Calculated properties

F₂S₃SnSr₂ in Pnma | r2SCAN meta-GGA | enthalpy of formation -2.44 eV/atom
orthorhombic BeN₂Si | DFT (PBEsol) | enthalpy of formation -1.34 eV/atom
Gd3Ga5O12 in Ia-3d | r²SCAN+rVV10 | enthalpy of formation -2.83 eV/atom
half-Heusler HfPtSn | r²SCAN+rVV10 | enthalpy of formation -1.09 eV/atom